DFT results

Compound; Space group; System; Method; Remark; Result
single gas-phase pair of neutral K and La atoms; -; lowest electronic state obtained, classical binary collision, repulsive part of the potential only, energy in the centre-of-mass frame; scalar-relativistic ωB97M-V; not checked against measurements; "cross section for momentum transfer at an energy of 100 eV 4.99 Å²; cross section for momentum transfer at an energy of 300 eV 2.92 Å²; cross section for momentum transfer at an energy of 1000 eV 1.45 Å²; cross section for momentum transfer at an energy of 3000 eV 0.723 Å²"
NiAs-type PbPt; -; -; PBEsol + Boltzmann transport; the same calculation in r2SCAN missed its lab check; "electron-phonon resistivity at 373 K along [100] 16.2 micro-ohm cm; ρph along the c axis at 373 K 34.3 micro-ohm cm; orientationally averaged phonon-limited resistivity at 373 K 19.7 micro-ohm cm"
SiC; P63mc; Al on Si's site at the C core of the basal 30° Shockley partial, 4H polytype, Burgers vector 1/3⟨1-100⟩, line along ⟨11-20⟩, glide plane (0001), core structure: glide set, with its core atoms paired along the line, one defect per 12.3 Å of line; r2SCAN; -; "distance between Al and its closest neighboring atom at the core, charge -1 1.95 Å; q_Löwdin(Al) at the dislocation core, defect charge q = -1 0.82 e; separation between the most favourable binding site and the centre of the dislocation core in charge state -1 2.8 Å; excess Voronoi volume of its most stable site in the clean dislocation core, for charge state -1 6.1 %"
β-phase Si₃N₄(0001) with 6.0 NH₂ and 6.0 NH per square nanometre and B₂H₆ adsorbed on it; -; associative (non-dissociative) adsorption at 0.67 nm⁻²; r²SCAN+rVV10; -; "adsorbate charge state from Bader charge analysis (net charge, electron gain negative) -0.02 e; adsorbate-induced shift of the vacuum level 0.12 eV"
clean (0001) facet of Ru; -; "dicarbonyl(cyclopentadienyl)(ethyl)ruthenium adsorbed on a full inhibitor layer of bis(dimethylamino)dimethylsilane (bound by SiMe2(NMe2)2 → SiC6H17N2* + ½ H2; 1.9 per nm²), less one molecule per cell,, 1.57 nm² periodic slab model"; r²SCAN+rVV10; -; "shortest Ru–Ru distance between the molecule and the surface 2.81 Å; minimum C(molecule)–Ru(surface) distance 1.89 Å; h(Ru) of the precursor above the uppermost heavy atom of the unperturbed layer -2.2 Å; total Bader charge of the adsorbed molecule -1.00 e"
α-cristobalite SiO₂(101) slab with single (Q3) silanols at a coverage of 4.9 nm⁻²; -; "C atom (in C7H20HfN3; bonded to 3 H and C; one of 2 alike) of the adsorbed product of the step O-Hf(NEtMe)3* + MeNH2 → O-Hf(NHMe)(NEtMe)2* + HNEtMe (earlier: Hf(NEtMe)4 binds at O-H and loses NEtMe as HNEtMe), adsorbed at an areal density of 0.61/nm²"; PBEsol ΔSCF on r²SCAN+rVV10 geometries; "its lab check passed, but had no case like this; the product may have lower forms"; C 1s binding energy (referenced to the vacuum level of the adsorbate-free surface, calibrated to one measured line) 289.75 eV
NaAuGe; Imm2; r2SCAN structure, axes a < b < c; HSE06 + Boltzmann transport with a constant mean free path; "the same calculation in r2SCAN missed its lab check; so anisotropic that a polycrystal's value can lie far from the mean"; "apparent carrier conc. n_Hall at 295 K (from magnitude of avg. RH) 2.15 ×10²² cm⁻³; Hall mobility μH at 295 K per nanometer of mean free path 1.51 cm²/(V s)"
monoclinic hafnia; P2₁/c; Ti atom occupying a Hf lattice site (Ti_Hf), charge -2, spin 1, about C1 symmetry, nucleus: Hf with 7 O at 2.04 to 2.28 Å, 3.38 Å from the atom with the most spin; DD-PBE0 on HSE06 geometries; -; N↑ − N↓ in the atom's Voronoi cell 0.011 electrons
the Σ51 (551)[1-10] symmetric tilt grain boundary in CsCl-type RhAl; -; -; r²SCAN + Landauer transport; this method missed its lab check on pure metals' clean boundaries; "area-specific resistance 2.89 fΩ m²; average electron reflection coefficient 54.6 %; G/A (Landauer) 0.1887 ×10¹⁵ S/m²"
the intermediate in the aqueous cleavage of the Ge-Si bond of Ge(SiH3)2F-SiH3 (a cluster model of SiGe) by HF; -; "3 further explicit waters, etchant at 1 mol/L, associative path; at this point: adduct"; ωB97M-V/SMD//B3LYP-D4; -; "Wiberg bond index of the Ge–Si bond to the leaving group 0.97; IAO charge on the central Ge atom 0.39 e; leaving Si atom charge (IAO) 0.44 e"
P42/nmc-phase ZrO₂ whose cation sites are 6.25% Gd and whose O sites are 1.56% vacant, the vacancies compensating the dopant; -; lattice-matched to the polar phase's (111) plane under +2% biaxial strain, own minimum-energy orientation, cation disorder from a single Zr₃₀Gd₂O₆₃ SQS; HSE06 on r²SCAN+rVV10 geometries; "the same calculation in r2SCAN+rVV10 missed its lab check; the tetragonal cell is distorted, and is tetragonal only on average"; total energy difference with respect to the Pca2_1 ferroelectric film -2.5 meV per formula unit
Si in place of Hf at the 180° domain wall on (100) in polar orthorhombic (Pca21) HfO2; -; with the tetragonal pattern kept and the polar layers in register, charge 0, defect at (0.5, 0, 0.5) of the non-polar parent's cell, one defect per 51 Å² of wall; r²SCAN on r²SCAN+rVV10 geometries; not checked against measurements; absolute energy difference between the two domains 0.000 eV
interstitially incorporated La in amorphous La₂O₃; -; charge state +3, averaged over the lowest-energy site in each cell; r2SCAN; "this method missed its lab check; a learned potential made the glass"; distance from La to its nearest neighbor 2.34 Å
amorphous Ga-Zn mixed oxide with a molar Ga-to-Zn ratio of 5:1; -; "Zn atom (bonded to 5 O; 3.54 Å from the defect) at an O vacancy (charge +2; the missing O was bonded to 2 Ga and 2 Zn; nearest metals Ga at 2.2 Å, Ga at 2.4 Å, Zn at 2.5 Å, Zn at 2.7 Å and Ga at 3.0 Å)"; HSE06 on r²SCAN geometries; "such values missed their lab check; a learned potential made the glass; includes a lasting rearrangement of the glass"; electric quadrupole interaction constant C_Q(⁶⁷Zn) 21.4 MHz
H2 adsorbed on Mo(321) precovered with 16.2 Si per nm²; -; 1.11 nm² cell; r²SCAN+rVV10//rev-vdW-DF2; the same calculation in rev-vdW-DF2 missed its lab check on clean surfaces; adsorption energy E_ads (negative = bound) -0.07 eV
rutile TiO2 with 2 Y for Ti and 1 O vacancy in 8 formula units; -; lowest arrangement found, (110) film clamped to the lattice of MoO2, space group P1; r²SCAN+rVV10; "not checked against measurements; the rutile cell is partly reconstructed; functionals give different space groups; for one orientation of the dopants"; "fractional contribution of oxygen to the valence band edge 0.88; fractional contribution of yttrium to the valence band edge 0.08; titanium character of the conduction-band-edge states 0.85; oxygen character of the conduction-band-edge states 0.13"
amorphous InGaZnO4; -; In atom (bonded to 5 O at 2.06 to 2.21 Å), defect-free, quenched sample 4; r²SCAN with semicore states; "such values missed their lab check, which had only other elements; a learned potential made the glass"; ¹¹⁵In NQCC (C_Q) -142 MHz
I-atom loss on electron ionization of gaseous CFClI (products: CFCl⁺ + I + 2 e⁻); -; -; r²SCAN-D4//ωB97X-D3(BJ); not checked against measurements; 0 K thermochemical limit for the reaction 11.36 eV
Si (silicon); -; substitutional Te neighboring a single vacancy (Te_Si–V_Si), net spin moment: 1 μB for charge +1, 2 μB for charge 0; HISS + one-dimensional multiphonon theory with HSE06 coupling; "the spin is unsure; the carrier changes its orbital on the way; from an extrapolated curve; other routes probably dominate; such values missed their lab check badly, and real capture can be far faster"; electron capture cross-section σn at 300 K via direct multiphonon emission, defect charge q = +1 before capture 6.3e-18 cm²
organosilicate glass (SiCOH) with CH3/Si = 1 (Si₂₂C₂₂O₃₃H₆₆ model); -; reaction Si-O + HCl → Si-Cl + H-O of one molecule with one Si-O bond, for one reaction site picked to give a low-energy product, where O joining 2 Si at 128° is displaced from Si bonded to 3 O and 1 C, breaking a 1.65 Å bond; r²SCAN+rVV10; "barely checked against measurements; the glass is a bond-switching model; probably about 0.2 eV too low, to judge by coupled cluster on molecules"; "reaction barrier measured from the free molecule and the empty glass 1.03 eV; activation energy relative to the molecule's lowest-energy state next to the bond 1.27 eV"
amorphous In-Ga-Zn oxide (In:Ga:Zn = 5:1:6); -; O atom (bonded to 4 In at 1.99 to 2.24 Å), defect-free, quenched sample 3; r²SCAN with semicore states; "such values missed their lab check; a learned potential made the glass"; oxygen-17 quadrupolar coupling C_Q -2.56 MHz
gaseous SiHCl2; -; name: dichlorosilyl radical; ωB97M-V//ωB97X-D3(BJ); -; "contribution of silicon 3p atomic orbitals to the molecular orbital holding the excess electron in the relaxed anion 43 %; contribution of silicon 3s atomic orbitals to the molecular orbital holding the excess electron in the relaxed anion 24 %; contribution of chlorine 3p atomic orbitals to the molecular orbital holding the excess electron in the relaxed anion 21 %; contribution of hydrogen 1s atomic orbitals to the molecular orbital holding the excess electron in the relaxed anion 8 %; rms radius of the added electron's orbital at the anion equilibrium geometry 1.9 Å"
aqueous oxidation of the Si-H bond of Si(OH)-H on an edge of a ten-atom cage cut from silicon and capped with H, as on a (100) face (a cluster model of silicon) by H2O2; -; with 3 extra water molecules treated explicitly, 1 mol L⁻¹ etchant, oxidation via a multistep mechanism; ωB97M-V/SMD//B3LYP-D4; "this method missed its lab check; in ωB97M-V/SMD it lies below a neighboring minimum, so is no barrier from that side"; ΔG‡(TS1) vs. separated reactants (Si–O formation + H transfer, 25 °C) 69.1 kJ mol⁻¹
the reactant complex of the gas-phase ligand exchange WOF4 + AlH3 → WH(O)F3 + AlH2F; -; singlet; ωB97X-D3(BJ); -; "entropy minus the summed entropies of the isolated reactants, all at 1 bar and 298 K -144.6 J/(mol K); r_W–Al (extra reactant–reactant bond) 2.83 Å; Mayer bond order of the additional W–Al bond between the two reactants 0.24; r_O–Al (extra reactant–reactant bond) 1.85 Å; Mayer bond order of the additional O–Al bond between the two reactants 0.64; total Hirshfeld charge of the reactant 1 fragment -0.07 e"
HgTl; Pm-3m; -; RPBE + Boltzmann transport with electron-phonon scattering; "the same calculation in r2SCAN missed its lab check on Hall coefficients for a constant mean free path; the mean free path is too short for Boltzmann transport to be reliable; the phonons aren't converged"; "ordinary Hall coefficient for ωcτ ≪ 1 at 295 K (RH < 0 for electrons) -2.78 ×10⁻¹⁰ m³/C; Hall mobility limited by electron-phonon scattering at T = 295 K 4.1 cm²/(V s)"
pseudomorphic Ru film on Pd(111); -; -; r²SCAN+rVV10; "this method missed its lab check on wetting; the program warned about an electronic state; the slab's magnetism may be an artefact"; "formation energy per atom of monolayer 2 relative to the unstrained bulk metal -0.24 eV; formation energy per atom of monolayer 3 relative to the unstrained bulk metal -0.03 eV"
SnP; I4mm; r2SCAN structure; r2SCAN; -; "(ρ₀λ)_a, constant mean free path 8.98 ×10⁻¹⁶ Ω m²; ρ₀λ product along c (constant mean free path approximation) 70.5 ×10⁻¹⁶ Ω m²; constant-mean-free-path ρλ (harmonic mean over the three principal axes) 12.7 ×10⁻¹⁶ Ω m²"
Ta(NH)Br2 adsorbed on N-terminated ε-TaN(10-11); -; -; rev-vdW-DF2; -; "sum of net atomic Bader charges over the adsorbate -0.58 e; adsorption-induced work function shift Δφ for a surface area of 1.12 nm² per adsorbate -0.07 eV; wavenumber of the stiffest harmonic adsorbate mode 3291 cm^-1"
a-Al₂O₃ (7.2 OH/nm²); -; "Mo(C6H6)2 adsorbed on a full inhibitor layer of acetic acid (bound by AcOH + OH* → C2H3O2* + H2O; 5.4 per nm²), less one molecule per cell,, 1.11 nm² periodic slab model"; transition-state theory on optB88-vdW//r²SCAN+rVV10; "not checked against measurements; a structure isn't fully relaxed; one patch of a glass that a learned potential made; the reference layer relaxed to a lower form; the slab has a lower form; with estimated vibrations"; "kB T² d ln k_des/dT for molecular desorption at 250 °C 0.88 eV; log10 of the molecular desorption rate constant in s⁻¹ at 150 °C 5.9; log10 of the molecular desorption rate constant in s⁻¹ at 250 °C 7.9; log10 of the molecular desorption rate constant in s⁻¹ at 350 °C 9.3"
gaseous LuH; -; name: lutetium monohydride; B2GP-PLYP-D3(BJ)//ωB97X-D3(BJ); not checked against measurements; "vertical IP 6.62 eV; ionization energy (adiabatic) 6.61 eV"
transition state of the gas-phase oxidative addition CoCp(CO) + H2O → CoHCp(OH)(CO); -; triplet channel; ωB97X-D3(BJ); -; "imaginary frequency magnitude 850 cm^-1; total Hirshfeld charge of the reactant 1 fragment 0.17 e; sum of atomic spin populations over the first reactant 1.99"
substitutional C on the Si site 3.5 Å below the Ni-terminated δ-Ni₂Si(100) surface; -; axes chosen so that b < a < c; r²SCAN+rVV10 on rescaled rev-vdW-DF2 geometries; "the same calculation in rev-vdW-DF2 missed its lab check on pure metals; the clean slab may be magnetic"; substitutional defect formation energy (μ_C from gaseous CH₄ minus 2 H₂, μ_Si from bulk solid Si) 4.46 eV